DFT-PBE run on AlGa6O12Sc in #1 (remark: doubtful: the cell and its end members may not have kept one structure) finished: ΔE_mix vs. Cm ScGa3O6 and Cm AlGa3O6 = 0.511 meV per atom